First-principles data

NaTaNi2Sb2 in I-42d | DFT-r2SCAN | net spin moment: 0.00 μB per atom
Tl2C6S in R-3m, No. 166 | r²SCAN+rVV10 | G: 40 GPa | elastic modulus: 100 GPa
CsCo2F7 in P4/mbm | DFT-r2SCAN | ΔH_f: -2.35 eV atom⁻¹
copper aluminium disulphide in P3m1, No. 156 | DFT-r2SCAN | G: 39 GPa | elastic modulus: 104 GPa